Computed values

DFT (PBEsol) run on SnSiGe2 (Fmm2) finished: distance from Si to its farthest first-shell neighbor = 2.563 Å
DFT (PBE) run on Sn2GeSiO8 (Pm), +1.5% biaxial strain in the (001) plane finished: distance from Si to its farthest first-shell neighbor = 1.947 Å, εzz (z normal to the (001) plane) = -1.666 %
DFT (PBEsol) run on HfTiGe2Si2 (C2), (001) plane strained biaxially by +2.4% finished: distance from Si to its farthest first-shell neighbor = 3.356 Å, εzz (z normal to the (001) plane) = -0.747 %
DFT (LDA) run on GeSiN2O (Cm), -1.5% biaxial strain in the (001) plane finished: distance from Si to its farthest first-shell neighbor = 1.720 Å, εzz (z normal to the (001) plane) = 0.314 %